Calculations on interstitial H near the amorphous SiO₂/β-Ga₂O₃(010) interface (1.6 Å inside a-SiO₂ from interface 2, coordinated by 1 O (q = +1) or 1 Ga (q = -1)) with TASK (remark: one site in one model; shallow levels aren't counted; its depth differs with its charge) yield a ground-state charge q at the p-type limit (E_F = VBM) of β-Ga₂O₃ of 1 e and a thermodynamically stable charge state with Fermi level at the conduction band edge of β-Ga₂O₃ of -1 e. Calculations on W on Ga's site near the interface of amorphous Al2O3 on β-Ga2O3(-201) (2.3 Å into the β-Ga2O3 from interface 1) with HISS (remark: one site in one model; shallow levels aren't counted) yield a ground-state charge q at the p-type limit (E_F = VBM) of β-Ga₂O₃ of 3 e and a thermodynamically stable charge state with Fermi level at the conduction band edge of β-Ga₂O₃ of 0.00 e.